Compound; Space group; System; Functional; Result
In4Al2N3Sb3; Cm; -; PBE; mean atomic volume 23.2 Å³/atom
NiCu2Al; F-43m, cubic; -; PBE; softest optical mode frequency at q = 0 (negative if unstable) 164.1 1/cm
ordered W0.5Mo0.5PI; Pmc21, orthorhombic; pressurized to 1 GPa; r2SCAN+rVV10; density of states within about 0.4 eV of the Fermi energy 0.548 states/eV per atom
BN; -; sheet, +2.4% biaxial strain in its plane; Tersoff (force field); softest optical mode frequency at q = 0 (negative if unstable) 894.4 1/cm
MgZnO2; P3m1; +0.5% biaxial strain in the (0001) plane; PBEsol; out-of-plane strain ε⊥ for the (0001) orientation -0.580 %
NaSr2AsCl2; P-6m2, hexagonal; -; HSE06; computed band gap 0.76 eV
YSc7N8; Cmmm; -; PBEsol; density of states within about 0.4 eV of the Fermi energy 0.041 states/eV per atom
Ge2Bi2S5; Cm; -; r2SCAN; computed minimum vertical band gap 0.805 eV